First-principles data

Calculations on ZnCd4S4Se in P1 with DFT-HSE06 yield a volume per atom of 24.9 A^3/atom.